DFT results

Crystal & Space group & Theory & Result \\
\hline
Au8Ga2Sn & C2/m & r2SCAN & mean Bader atomic volume of gold 20.9 Å³; mean Bader atomic volume of gallium 13.3 Å³; mean Bader atomic volume of tin 18.8 Å³ \\
BiIn$_2$RuO$_8$ & Cmmm & HSE06 & calculated energy gap 1.5 eV \\
BaLaI4 & C2/c & r2SCAN+rVV10 & N(E$_F$) 0.016 per eV per atom \\
Ir3ZnIn2 & P4/mmm & r2SCAN & small-sphere absorption in water over the 400–700 nm range 16 μm²/μm³; small-sphere absorption in water over the 700–1350 nm range 6.4 μm²/μm³ \\
FePd2 & I4/mmm & r2SCAN & volume magnetization μ$_{0M}$ 1.07 T; Fermi-level spin polarization -59 % \\
SrFeSn(PO$_4$)$_3$ & R$\bar{3}$ & r2SCAN+U & effective mass of holes in the a–b plane 11 m_e; m*$_h$,∥c 17 m_e \\
Sc$_5$Ag$_4$Si$_6$ & Immm & r2SCAN & Drude plasma energy ħΩ_p 2.46 eV; RMS Fermi velocity 3.12 ×10⁵ m/s; ρ$_{0λ}$ product 27.4 ×10⁻¹⁶ Ω m²; minimum plasma energy ħω_p 1.94 eV; max. plasma freq. 2.77 eV; ρλ product along the best axis 22.3 ×10⁻¹⁶ Ω m² \\
barium magnesium fluoride & Cmc2$_1$ & r2SCAN & 11 component of the elastic stiffness tensor in Voigt notation 142 GPa; 12 component of the elastic stiffness tensor in Voigt notation 34.9 GPa; 13 component of the elastic stiffness tensor in Voigt notation 66.9 GPa; 22 component of the elastic stiffness tensor in Voigt notation 81.0 GPa; 23 component of the elastic stiffness tensor in Voigt notation 27.1 GPa; 33 component of the elastic stiffness tensor in Voigt notation 102 GPa \\